{"compound": "hydroxylated monoclinic HfO2(-111), with 2.3 terminal OH and 2.3 bridging OH per nm², after replacing 0.8 OH per nm² by F", "system": "1.31 nm² cell", "method": "RPBE//r2SCAN+rVV10", "modification-induced vacuum level shift, measured against the potential deep inside the slab [eV]": -0.05}
{"compound": "Cu", "space_group": "Fm-3m", "system": "Si-F pair (Si on Cu's site and F on Cu's site), 108-site supercell, 3.97 Å apart, on lattice sites 3.57 Å apart, sharing no host neighbours", "method": "PBEsol on rescaled r2SCAN geometries", "remark": "the same calculation in r2SCAN missed its lab check on indium's pairs in Cu and Ag", "binding energy E_b (positive values indicate an attractive interaction) [eV]": 0.096}
{"compound": "dried a-SiO2 with strained, exposed Si atoms and 1.4 free OH groups per nm²", "system": "O atom (bonded to S, and to Si of the surface) of intact adsorbed MeSO3H, coverage 0.69 × 10¹⁴ cm⁻²", "method": "r2SCAN ΔSCF on r2SCAN+rVV10 geometries", "remark": "not checked against measurements; one small patch, and a learned potential made the glass; the surface is metastable, as it has a lower form; at best metastable, as a reacted form is lower", "shift in oxygen 1s binding energy from that of oxygen bonded to sulfur in methanesulfonic acid vapor [eV]": 1.33, "initial-state part of the O 1s shift (relative to O bonded to S in gaseous MeSO3H) [eV]": 2.36, "final-state (screening) part of the O 1s shift (relative to O bonded to S in gaseous MeSO3H) [eV]": -1.03}
{"compound": "rhombohedral Al2O3", "space_group": "R-3c", "system": "corundum prototype, stretched to equal strain along both in-plane axes of (0001), perpendicular strain optimized", "method": "r2SCAN", "out-of-plane strain at 0.8% biaxial strain [%]": -0.4, "out-of-plane strain at 2% biaxial strain [%]": -0.9, "out-of-plane strain at 4% biaxial strain [%]": -1.8, "out-of-plane strain at 6% biaxial strain [%]": -2.6, "out-of-plane strain at 8% biaxial strain [%]": -3.4, "out-of-plane strain at 10% biaxial strain [%]": -4.1}
{"compound": "the gas-phase reaction BF2Cl → BF2 + Cl", "method": "PBE0-D3(BJ)", "remark": "not checked against measurements", "BDE_298 [kJ mol⁻¹]": 503.2, "reaction entropy at 298 K and 1 bar [J/(mol K)]": 136}
{"compound": "gaseous GeHMeCl2", "system": "name: dichloro(methyl)germane", "method": "ωB97M-V without VV10//ωB97X-D3(BJ)", "remark": "not checked against measurements", "static isotropic electronic polarizability α_iso [Å^3]": 10.6}
{"compound": "monoclinic (P21/c) ZrO2 with Ga on 3.12% of cation sites and F on 1.56% of anion sites", "system": "0 GPa, Zr31GaO63F quasirandom supercell, single configuration", "method": "r2SCAN+rVV10", "remark": "not checked against measurements", "calculated electronic band gap (counting any defect levels) [eV]": 4.1}
{"compound": "reaction 5/2 Mo(s) + HCHO(g) → Mo2C(s) + 1/2 MoO2(s) + H2(g)", "method": "r2SCAN+rVV10//rev-vdW-DF2", "remark": "not checked against measurements", "electronic energy of reaction [eV]": -2.65, "reaction free energy at 200 °C with each gas at 1 bar [eV]": -2.51, "reaction free energy at 300 °C with each gas at 1 bar [eV]": -2.45, "reaction free energy at 400 °C with each gas at 1 bar [eV]": -2.39}